Calculated properties

Formula; Space group; Case; Method; Remark; Result
HfZr2MoC4; P-1; -; r²SCAN+SOC; -; density of states within about 0.4 eV of the Fermi energy 0.319 states/eV per atom
InLa2Rh2; P4/mbm, no. 127; cerium-on-lanthanum substitution (CeLa), 1 in every 12 substituted; MACE-MPA-0 (machine-learned potential); -; substitution energy -0.18 eV
L12 Fe3Pt; -; ruthenium-on-platinum substitution (RuPt), 1 in every 8 substituted; AM05; doubtful; net spin magnetization integrated over the cell 67.52 Bohr magnetons
VPt2Pd; P4/mmm; neutral V-on-Pd antisite, 32-atom cell, from the pure elements; DFT (r2SCAN); -; formation energy E_f -0.72 eV
CmSe2; P4/nmm; As substituting for Se (8-fold site), 1 in 16; HISS; doubtful; net spin magnetization integrated over the cell 55.02 Bohr magnetons
Hf2NbS3Te3; P3m1, no. 156; bismuth-on-tellurium substitution (BiTe) (site 2 of 3), 1 in every 12 substituted; DFT (LDA); -; density of states within about 0.4 eV of the Fermi energy 0.462 states/eV per atom
CuFe2InSe4; I-42m, no. 121; -; hybrid DFT (HSE06); -; "calculated width of the largest electronic gap close to E_F 1.805 eV; calculated HOMO-LUMO energy gap ΔE_HL 1.805 eV; largest local magnetic moment (spin contribution) 3.563 Bohr magnetons"
Cs2F6NaV; R-3m, no. 166; neutral cesium vacancy defect (Va_Cs) (site 1 of 2), pure-element reservoirs, 40-atom supercell; DFT (r2SCAN); doubtful: the cell isn't fully relaxed; formation energy E_f 2.61 eV
AgGaZn; P3m1, no. 156; (11-20)-oriented surface, t_film = 7.3 Å; DFT (r2SCAN); -; γ_surf 0.76 J m⁻²
Cu2HfS2Se; C2/m, no. 12; (100)-oriented surface, t_film = 9.2 Å; vdW-DF3-opt2; -; valence band maximum below the vacuum level 5.03 eV
WTi2O6; -; (10-10) film, about 13 Å thick (on the ordered crystal's own axes), with Nb for the outermost Ti; hybrid DFT (HSE06); -; work function Φ 3.12 eV
N3WY; R3c, no. 161; oxygen-on-nitrogen substitution (ON), 1 in every 24 substituted; hybrid DFT (HSE06); doubtful: the cell isn't fully relaxed; "calculated width of the largest electronic gap close to E_F 0.921 eV; calculated HOMO-LUMO energy gap ΔE_HL 0.000 eV"
Ba5In2Zn; -; slab model of the (010) surface, thickness ≈ 7 Å, indices referred to the ordered cell, La substituted for the outermost Ba; hybrid DFT (HSE06); -; calculated band gap 0.00 eV
F2OV; P1, no. 1; iron-on-vanadium substitution (Fe_V) (site 4 of 4), 1 in every 12 substituted; hybrid DFT (HSE06); doubtful: the cell isn't fully relaxed; "calculated width of the largest electronic gap close to E_F 2.263 eV; calculated HOMO-LUMO energy gap ΔE_HL 2.263 eV; net spin magnetization integrated over the cell 15 Bohr magnetons; largest local magnetic moment (spin contribution) 4.207 Bohr magnetons"
O4SiSr2; P2_1/m, no. 11; (110)-oriented surface, t_film = 7.7 Å; SCAN+rVV10; -; calculated band gap 3.10 eV
In3Mg2Pd2; C2/m, no. 12; (100)-oriented surface, t_film = 9.1 Å; r²SCAN+SOC; -; density of states within about 0.2 eV of the Fermi energy 0.367 states/eV per atom
In5SrY4; P4/mmm, no. 123; -; mBEEF; -; density of states within about 0.2 eV of the Fermi energy 0.550 states/eV per atom
Cu2RhTi; I4/mmm, no. 139; (100)-oriented surface, t_film = 7.1 Å; DFT (r2SCAN); -; "average nearest-neighbor distance 2.454 angstrom; height difference between the highest and lowest nuclei in the film 5.275 angstrom; minimum distance between any two atoms 2.393 angstrom"
As2In4NSb; R3m, no. 160; neutral indium-on-arsenic antisite defect (InAs) (site 1 of 2), cell size N_atoms = 32; DFT (r2SCAN); -; density of states within about 0.4 eV of the Fermi energy 0.158 states/eV per atom
Au8Zn2Sn; C2/m; (001) surface, 12.8 Å film; DFT (PBEsol); -; "average nearest-neighbor distance 2.657 angstrom; height difference between the highest and lowest nuclei in the film 11.58 angstrom; minimum distance between any two atoms 2.561 angstrom"
Al10CuMo4Ni; Pmmm, no. 47; neutral aluminum vacancy defect (VAl) (next to 6 Al, 2 Cu and 4 Mo), pure-element reservoirs, 32-atom supercell; hybrid DFT (HSE06); doubtful: it includes the strain energy of another functional's geometry; formation energy E_f 2.45 eV
Pt5PdTe9S3; Cm; -; BEEF-vdW; doubtful: it includes the strain energy of another functional's geometry; ΔH_mix relative to Pt5PdS12 (C2/m) and Pt5PdTe12 (C2/m) 37.00 meV per atom
FeRuScTa; F-43m, no. 216; (110)-oriented surface, t_film = 8.7 Å; DFT (PBEsol); -; work function Φ 4.34 eV
Mg4Rh5Sc; P4/mmm, no. 123; -; DFT (PBEsol); doubtful; density of states within about 0.2 eV of the Fermi energy 0.575 states/eV per atom